Computed values

* gaseous TaCl5(py), name: pentachloro(pyridine)tantalum: G0W0@ωB97X-D3(BJ)//ωB97X-D3(BJ) (remark: not checked against measurements) IE of occupied level 19, numbered from the top with degenerate levels merged 21.6 eV, IE of occupied level 20, numbered from the top with degenerate levels merged 24.2 eV, IE of occupied level 21, numbered from the top with degenerate levels merged 24.3 eV, IE of occupied level 22, numbered from the top with degenerate levels merged 25.0 eV, IE of occupied level 23, numbered from the top with degenerate levels merged 25.3 eV, IE of occupied level 24, numbered from the top with degenerate levels merged 26.3 eV
* gaseous NiCl2(C2H4), name: dichloro(ethylene)nickel: G0W0@ωB97X-D3(BJ)//ωB97X-D3(BJ) (remark: not checked against measurements) IE of occupied level 19, numbered from the top with degenerate levels merged 14.3 eV, IE of occupied level 20, numbered from the top with degenerate levels merged 14.5 eV, IE of occupied level 21, numbered from the top with degenerate levels merged 14.6 eV, IE of occupied level 22, numbered from the top with degenerate levels merged 15.1 eV, IE of occupied level 23, numbered from the top with degenerate levels merged 15.7 eV, IE of occupied level 24, numbered from the top with degenerate levels merged 15.9 eV
* gaseous Cu(NH2)(acac), name: (acetylacetonato)(amido)copper: G0W0@ωB97X-D3(BJ)//ωB97X-D3(BJ) (remark: not checked against measurements) IE of occupied level 19, numbered from the top with degenerate levels merged 13.2 eV, IE of occupied level 20, numbered from the top with degenerate levels merged 13.5 eV, IE of occupied level 21, numbered from the top with degenerate levels merged 13.7 eV, IE of occupied level 22, numbered from the top with degenerate levels merged 14.0 eV, IE of occupied level 23, numbered from the top with degenerate levels merged 14.1 eV, IE of occupied level 24, numbered from the top with degenerate levels merged 14.2 eV
* gaseous HfBr(NMe2)2, name: bromobis(dimethylamido)hafnium: G0W0@ωB97X-D3(BJ)//ωB97X-D3(BJ) (remark: not checked against measurements) IE of occupied level 19, numbered from the top with degenerate levels merged 27.3 eV, IE of occupied level 20, numbered from the top with degenerate levels merged 39.2 eV
* gaseous RhF2(OH), name: difluoro(hydroxo)rhodium: G0W0@ωB97X-D3(BJ)//ωB97X-D3(BJ) (remark: not checked against measurements) IE of occupied level 19, numbered from the top with degenerate levels merged 17.8 eV, IE of occupied level 20, numbered from the top with degenerate levels merged 31.4 eV, IE of occupied level 21, numbered from the top with degenerate levels merged 35.7 eV, IE of occupied level 22, numbered from the top with degenerate levels merged 36.3 eV
* gaseous MoCl5(NiPr2), name: pentachloro(diisopropylamido)molybdenum: G0W0@ωB97X-D3(BJ)//ωB97X-D3(BJ) (remark: not checked against measurements; spin-contaminated) IE of occupied level 19, numbered from the top with degenerate levels merged 14.0 eV, IE of occupied level 20, numbered from the top with degenerate levels merged 14.3 eV, IE of occupied level 21, numbered from the top with degenerate levels merged 14.5 eV, IE of occupied level 22, numbered from the top with degenerate levels merged 14.7 eV, IE of occupied level 23, numbered from the top with degenerate levels merged 15.3 eV, IE of occupied level 24, numbered from the top with degenerate levels merged 15.6 eV
* gaseous Ge(NH2)(dmamp), name: amido(1-dimethylamino-2-methyl-2-propoxo)germanium: G0W0@ωB97X-D3(BJ)//ωB97X-D3(BJ) (remark: not checked against measurements) IE of occupied level 19, numbered from the top with degenerate levels merged 20.3 eV, IE of occupied level 20, numbered from the top with degenerate levels merged 22.3 eV, IE of occupied level 21, numbered from the top with degenerate levels merged 22.9 eV, IE of occupied level 22, numbered from the top with degenerate levels merged 23.4 eV, IE of occupied level 23, numbered from the top with degenerate levels merged 24.5 eV, IE of occupied level 24, numbered from the top with degenerate levels merged 25.4 eV
* gaseous V(OMe)3, name: trimethoxovanadium: G0W0@ωB97X-D3(BJ)//ωB97X-D3(BJ) (remark: not checked against measurements) IE of occupied level 19, numbered from the top with degenerate levels merged 30.3 eV
* gaseous Mo(NtBu)2(NMe2)2, name: bis(tert-butylimido)bis(dimethylamido)molybdenum: G0W0@ωB97X-D3(BJ)//ωB97X-D3(BJ) (remark: not checked against measurements) IE of occupied level 19, numbered from the top with degenerate levels merged 15.5 eV, IE of occupied level 20, numbered from the top with degenerate levels merged 17.4 eV, IE of occupied level 21, numbered from the top with degenerate levels merged 19.6 eV, IE of occupied level 22, numbered from the top with degenerate levels merged 22.3 eV, IE of occupied level 23, numbered from the top with degenerate levels merged 22.4 eV, IE of occupied level 24, numbered from the top with degenerate levels merged 26.3 eV
* gaseous Co(MeCp)(CO)2, name: dicarbonyl(methylcyclopentadienyl)cobalt: G0W0@ωB97X-D3(BJ)//ωB97X-D3(BJ) (remark: not checked against measurements) IE of occupied level 19, numbered from the top with degenerate levels merged 18.8 eV, IE of occupied level 20, numbered from the top with degenerate levels merged 21.7 eV, IE of occupied level 21, numbered from the top with degenerate levels merged 22.9 eV, IE of occupied level 22, numbered from the top with degenerate levels merged 24.2 eV, IE of occupied level 23, numbered from the top with degenerate levels merged 27.4 eV, IE of occupied level 24, numbered from the top with degenerate levels merged 34.3 eV
* gaseous TaCl4(OCH2CF3), name: tetrachloro(2,2,2-trifluoroethoxo)tantalum: G0W0@ωB97X-D3(BJ)//ωB97X-D3(BJ) (remark: not checked against measurements) IE of occupied level 19, numbered from the top with degenerate levels merged 20.7 eV, IE of occupied level 20, numbered from the top with degenerate levels merged 22.8 eV, IE of occupied level 21, numbered from the top with degenerate levels merged 24.8 eV, IE of occupied level 22, numbered from the top with degenerate levels merged 25.0 eV, IE of occupied level 23, numbered from the top with degenerate levels merged 25.2 eV, IE of occupied level 24, numbered from the top with degenerate levels merged 25.5 eV
* gaseous SiCl3(hfac), name: trichloro(hexafluoroacetylacetonato)silane: G0W0@ωB97X-D3(BJ)//ωB97X-D3(BJ) IE of occupied level 19, numbered from the top with degenerate levels merged 17.3 eV, IE of occupied level 20, numbered from the top with degenerate levels merged 17.4 eV, IE of occupied level 21, numbered from the top with degenerate levels merged 17.9 eV, IE of occupied level 22, numbered from the top with degenerate levels merged 18.9 eV
* gaseous Ta(NEtMe)2, name: bis(ethylmethylamido)tantalum: G0W0@ωB97X-D3(BJ)//ωB97X-D3(BJ) (remark: not checked against measurements) IE of occupied level 19, numbered from the top with degenerate levels merged 24.0 eV, IE of occupied level 20, numbered from the top with degenerate levels merged 27.3 eV